Q: What does r²SCAN give for rhombohedral Ta4EuC3N2 (R-3m, rhombohedral)?
A: The V/N is 11.8 Å³/atom.